Computed values

rhombohedral Cl6GeK2Sr (R3) was studied in r2SCAN+rVV10, where its E_hull equals 76 meV per atom, its cohesive energy Ec equals 3.61 eV per atom and its density ρ equals 2.50 g/cc.
Within DFT-r2SCAN, monoclinic F7Na2Nb (C2/c) is found to have an electron effective mass at 12° from the a axis of 33 m_e and an electron effective mass along b of 40 m_e.
Within r2SCAN+rVV10, monoclinic Rb3Te3Zr (C2/m) is found to have an E_hull of 31 meV per atom, a cohesive energy Ec of 3.46 eV per atom, a density ρ of 4.02 g/cc and a formation energy with SOC of -1.167 eV per atom.
rhombohedral CaO6Sc2Zr (R3) was studied in DFT-r2SCAN, where its hole effective mass in the ab plane equals 3.4 m_e and its c-axis hole mass mh,c equals 5.0 m_e.
Within DFT-r2SCAN, Ta2PtGa3 (P63/mmc) is found to have a 4p orbital population per Ga atom (occupied states) of 2.4 and an occupied Ga 4p band center relative to the Fermi level of -4.74 eV.
orthorhombic Cs2F6LiW (Pmmn) was studied in r2SCAN+U shifted to the HSE06 gap, where its n(0) equals 1.60, its ion-clamped dielectric constant equals 2.55, its n at 589 nm equals 1.61, its long-wavelength birefringence equals 0.003, its refractive-index anisotropy at 589 nm equals 0.003 and its νd equals 63.
monoclinic FeV4 (C2/m) was studied in DFT-r2SCAN, where its orbital-resolved DOS at EF for V 3d (eV⁻¹ per V atom) equals 0.81 and its orbital-resolved DOS at EF for Fe 3d (eV⁻¹ per Fe atom) equals 0.39.
Within r2SCAN+rVV10, Ca2SnSb4 (P-4m2) is found to have an atomic volume of 29.9 Å3/atom.
Within r2SCAN+rVV10, monoclinic CsK2Te2 (P21/m) is found to have an average volume of cesium atoms by Bader partitioning of 47.5 Å³, an average volume of potassium atoms by Bader partitioning of 24.7 Å³ and an average volume of tellurium atoms by Bader partitioning of 64.0 Å³.
monoclinic FeMg3O8Si2 (P21/c) was studied in r2SCAN+U, where its mean combined spin moment of each Fe atom and the polarization it induces equals 4 μB.
Within DFT-r2SCAN, orthorhombic AlCoFeGa (Pmmm) is found to have an avg. Bader charge (Fe) of -0.88 e, an avg. Bader charge (Co) of -0.98 e, an avg. Bader charge (Ga) of 0.03 e and an avg. Bader charge (Al) of 1.84 e.
tetragonal IrNi8 (I4/mmm) was studied in DFT-r2SCAN, where its interband ε2 averaged over 800–2500 nm equals 55.